First-principles data

## Zn2CdHgS4 (space group #111)
PBEsol results
remark: doubtful
low-frequency dielectric constant: 11.8

## AuCu4Ag (space group F-43m)
PET-OMat-S (machine-learned potential) results
lowest zone-center optical phonon frequency (negative if imaginary): 51.56 cm-1

## SiGe3 (space group R3m), +1.5% biaxial strain in the (0001) plane
r²SCAN results
lowest zone-center optical phonon frequency (negative if imaginary): 58.85 cm-1

## ScLa2 (space group C2/c)
PBEsol results
remark: doubtful
electrical resistivity at 300 K: 202.5 μΩ·cm

## Na4H2O2BrCl (space group #6), -3% uniaxial deformation along [010], cell otherwise fixed
CAM-B3LYP results
remark: without LO-TO splitting
maximum zone-center phonon frequency (no LO-TO splitting): 3823 cm-1

## Cs2Ga2Br5Cl (space group #1)
HSE06 results
remark: doubtful: it includes the strain energy of another functional's geometry
energy relative to the composition-weighted average of CsGaCl3 and CsGaBr3 in their P-1 forms: 0.791 meV/atom

## Hf2CS MAX phase (space group #194)
r²SCAN results
phonon-limited basal-plane resistivity at room temperature: 11.75 μΩ·cm
phonon-limited resistivity along the c axis at room temperature: 23.69 μΩ·cm
EPC constant λ: 0.154
electronic mean free path ℓ at room temperature: 22.06 nm

## NaIrF6 (space group #148)
r2SCAN+rVV10 results
cell volume per atom: 13.6 A^3/atom